Formula; Symmetry; Case; Functional; Remark; Result
NaO3; P21; at 5 GPa; r²SCAN; doubtful: the cell's symmetry or starting geometry may have kept it from a lower structure; density of states within about 0.2 eV of the Fermi level 0.947 states/eV per atom
Ga2 In1 Zn1; P4/mmm; constrained to the InGa2Sn lattice; WC; -; density of states within about 0.2 eV of the Fermi level 0.471 states/eV per atom
1T-TaSe2; P-3m1; -1% uniaxial strain along [1-100]; GGA-PBEsol; -; "density of states within about 0.2 eV of the Fermi level 0.518 states/eV per atom; mean Fermi velocity 5.275 10⁵ m/s"
La1 Pt2 Ti1 Zn1; I-4m2; +0.75% (100) biaxial strain; GGA-PBEsol; -; "density of states within about 0.2 eV of the Fermi level 1.050 states/eV per atom; energy relative to the unstrained cell 0.345 meV/atom; mean in-plane stress, positive in tension 0.467 GPa"
Co5 Cr1; P4/mmm; -; r2SCAN+rVV10; -; "density of states within about 0.2 eV of the Fermi level 0.813 states/eV per atom; spin polarisation near the Fermi level -24.06 %; largest spin moment on one atom 1.920 μB"
Ag1 Zn1; I41/amd; -; GGA-PBEsol; -; "density of states within about 0.2 eV of the Fermi level 0.176 states/eV per atom; mean Fermi velocity 12.91 10⁵ m/s; Drude plasma energy (mean over directions) 8.070 eV; Drude plasma energy (in the basal plane) 8.974 eV; Drude plasma energy (along c) 5.857 eV; resistivity times mean free path, ρλ (mean over directions) 10.73 10⁻¹⁶ Ω m²"
Zn1 Zr1; P4/nmm; -; SCAN+rVV10; -; "density of states within about 0.2 eV of the Fermi level 0.655 states/eV per atom; mean Fermi velocity 3.881 10⁵ m/s"
MgPtPdAl; F-43m; -; HSE; -; "density of states within about 0.2 eV of the Fermi level 0.308 states/eV per atom; mean Fermi velocity 10.72 10⁵ m/s; shear modulus (Hill average) 33.47 GPa; Young's modulus (Hill average) 93.36 GPa; elastic constant C11 159.2 GPa; elastic constant C12 142.2 GPa"
Fe6 Si1 Sn1; P4/mmm; -; DFT-LDA; -; "density of states within about 0.2 eV of the Fermi level 0.925 states/eV per atom; spin polarisation near the Fermi level -18.72 %; largest spin moment on one atom 2.549 μB"
Ag1 Cu4 Nb1; F-43m; -; optB88-vdW; -; density of states within about 0.2 eV of the Fermi level 0.546 states/eV per atom
MgPtPd2; P4/mmm; -1% biaxial strain in the (001) plane; HSE; -; "density of states within about 0.2 eV of the Fermi level 0.666 states/eV per atom; mean Fermi velocity 4.798 10⁵ m/s; energy relative to the unstrained cell 1.257 meV/atom; mean in-plane stress, positive in tension -1.372 GPa"
CsIn5Bi2; P3m1; -; GGA-PBEsol; doubtful; density of states within about 0.2 eV of the Fermi level 0.548 states/eV per atom
platinum monosilicide; P4/nmm; -; GGA-PBEsol; -; density of states within about 0.2 eV of the Fermi level 0.131 states/eV per atom
ruthenium dinitride; Pnnm; -; DFT-LDA; -; density of states within about 0.2 eV of the Fermi level 0.430 states/eV per atom
Hf3 N1 V1; Pm-3m; constrained to the Hf3TiN lattice; MVS; -; "density of states within about 0.2 eV of the Fermi level 0.668 states/eV per atom; spin polarisation near the Fermi level -18.32 %; largest spin moment on one atom 1.178 μB"
Ag1 Ti4; I4/mmm; -; r2SCAN-L; -; density of states within about 0.2 eV of the Fermi level 1.299 states/eV per atom
ZrCuGa5; P4/mmm; -; GGA-PBEsol; -; density of states within about 0.2 eV of the Fermi level 0.379 states/eV per atom
P1 Sb1 Zr2; P63/mmc; -; SCAN+rVV10; -; density of states within about 0.2 eV of the Fermi level 0.234 states/eV per atom
Se1 Te1 Ti1; C2/m; -; HSE; -; density of states within about 0.2 eV of the Fermi level 0.167 states/eV per atom
EuGe2-type barium silicide; -; +1.5% (0001) biaxial strain; GGA-PBEsol; -; "density of states within about 0.2 eV of the Fermi level 0.412 states/eV per atom; mean Fermi velocity 5.786 10⁵ m/s; Drude plasma energy (mean over directions) 4.218 eV; Drude plasma energy (in the basal plane) 4.583 eV; Drude plasma energy (along c) 3.372 eV; resistivity times mean free path, ρλ (mean over directions) 19.04 10⁻¹⁶ Ω m²"
Z-phase TaCrN; P4/nmm; -; r2SCAN+rVV10; -; density of states within about 0.2 eV of the Fermi level 0.347 states/eV per atom
TiAl3-type NbGa3; -; uniaxially strained by +0.8% along [001]; HSE; -; "density of states within about 0.2 eV of the Fermi level 0.101 states/eV per atom; energy relative to the unstrained cell 0.836 meV/atom; uniaxial stress, positive in tension 2.119 GPa"
WMoSi2C4; P3m1; -; GGA-PBEsol; -; density of states within about 0.2 eV of the Fermi level 0.391 states/eV per atom
Hf1 Mo1 Zr1; I4mm; constrained to the ZrNbMo lattice; optB88-vdW; -; "density of states within about 0.2 eV of the Fermi level 1.463 states/eV per atom; mean Fermi velocity 3.144 10⁵ m/s"